DFT results

Sc3PdO, (100) film, about 9 Å thick (on the ordered crystal's own axes); PBEsol; length of lattice vector a 6.028 Å; b 8.769 Å; mean NN distance 2.266 Å; thickness excluding van der Waals radii 8.105 Å
La2Ag3Cu2 (space group C2/m); r2SCAN; length of lattice vector a 10.21 Å; b 4.254 Å; c-axis lattice parameter 6.978 Å